Simulation summary

tetragonal UCoAs2 in P4/nmm | LDA | near-Fermi-level density of states (DOS, window half-width ≈ 0.2 eV) 1.785 states/eV per atom | spin polarisation near the Fermi level 42.20 % | largest local magnetic moment (spin contribution) 0.805 μ_B
monoclinic RuAsSe(010) surface in P2_1/c, film 9.1 angstroms in thickness | PET-OMat-S (machine-learned potential) | specific surface energy 1.02 J/m²
rhombohedral Fe6Ga(0001) surface in R-3m, film 5.7 angstroms in thickness | HSE06 (remark: doubtful: the cells may be in different spin or electronic states, so their differences needn't come from the stated change) | total magnetic moment per atom 2.44 Bohr magnetons per atom
trigonal La6Co2Pd(11-20) surface in P-31m, film 13.9 angstroms in thickness | PBEsol | specific surface energy 0.91 J/m²